Within PBEsol, CrMnCoSi (F4̄3m, cubic) (remark: doubtful) is found to have a formation energy of -0.36 eV atom⁻¹.
Within BEEF-vdW, Hf₃TaS₂Se₆ (P2/m, monoclinic) (remark: doubtful: it includes the strain energy of another functional's geometry) is found to have a formation energy of -1.23 eV atom⁻¹.
Hf₂SiAsTe₂ (P4̄m2, tetragonal) was studied in LDA, where its formation energy equals -0.80 eV atom⁻¹.
Within r²SCAN, Ca₂AlCrF₁₀ (P1̄, triclinic) is found to have a formation energy of -3.81 eV atom⁻¹.